DFT results

Q: What does DFT-r2SCAN give for an In atom (bonded to 5 O; 3.46 Å from the defect) at interstitial H (charge +1; as a hydroxyl; nearest metals Zn at 2.6 Å, Zn at 2.6 Å, Zn at 2.7 Å, In at 2.9 Å and Ga at 3.1 Å) in melt-quenched amorphous InGaZnO₄ (quench rate 270 K/ps) (remark: such values missed their lab check, which had only other elements; a learned potential made the glass)?
A: The C_Q (e²qQ/h) of ¹¹⁵In is 239 MHz and the η (EFG) is 0.86.

Task: estimate the r²SCAN+rVV10 result for one CH4 molecule in amorphous SiO2 (at one cell's bottleneck, in a ring of 7 Si and 7 O atoms, centred 2.26 Å from the nearest atom of the undisturbed glass, closest contact H to O 2.13 Å) (remark: a learned potential made the glass).
Answer: hopping distance for the barrier crossing 4.0 Å, maximum net host-atom displacement Δr_max for the jump 0.2 Å, hopping barrier for that one jump from its shallower minimum, using coarser settings 1.03 eV and barrier height of that single hop above the lower of its two minima, at coarser numerical settings 1.68 eV